DFT results

- HoSF in P4/nmm: DFT-r2SCAN static dielectric constant 15
- ordered Hf0.75Zr0.25O2 in I-42m, no. 121, mobile holes (h⁺): r2SCAN+SOC highest power factor over relaxation time (300 K) 53 ×10¹⁰ W/(m K² s), highest power factor over relaxation time (600 K) 86 ×10¹⁰ W/(m K² s), highest power factor over relaxation time (900 K) 100 ×10¹⁰ W/(m K² s)
- Rb2In2As2O in C2/m, no. 12, at 300 K: r2SCAN+rVV10 median speed (heat carriers along the worst direction) 1.1 km/s, median lifetime (heat carriers along the worst direction) 15 ps
- LiScAs2O7 in C2, no. 5: DFT-r2SCAN nearest neighbours (As–O) 1.66 Å, nearest neighbours (Sc–O) 2.03 Å, nearest neighbours (Li–O) 2.10 Å
- BiPtScO6 in P42nm, no. 102, at 600 K: DFT-r2SCAN frequency below which heat is carried in 100 nm grains (50%) 74 cm-1, frequency below which heat is carried in 100 nm grains (90%) 174 cm-1
- NbCrSi in P-62m, no. 189: DFT-r2SCAN vibrational free energy (50 K) 47 meV/atom, vibrational free energy (100 K) 46 meV/atom, vibrational free energy (200 K) 35 meV/atom, vibrational free energy (298 K) 14 meV/atom, vibrational free energy (600 K) -88 meV/atom, vibrational free energy (1000 K) -282 meV/atom
- NaCa4(BO3)3 in Ama2, no. 40: DFT-r2SCAN largest longitudinal e 0.94 C/m², size of hydrostatic d 3.0 pC/N, largest longitudinal g 103 mV m/N, largest thickness coupling k2 3.0 %, largest clamped film e31f 1.94 C/m², largest harvesting figure 18.1 GPa
- tricadmium silicate in P4/nmm, no. 129, electrons as charge carriers: r2SCAN+SOC Seebeck coefficient at 300 K (doping 1e+18 per cm³) -330 μV/K, Seebeck coefficient at 300 K (doping 1e+19 per cm³) -150 μV/K, Seebeck coefficient at 300 K (doping 1e+20 per cm³) -41 μV/K